With r2SCAN+rVV10, we obtain for P<sub>Cu</sub><sup>0</sup> in hexagonal Sr<sub>2</sub>CoCuP<sub>2</sub> (P-6m2) (24-atom supercell) (remark: doubtful) a total spin magnetic moment of the cell of 4.846 μB.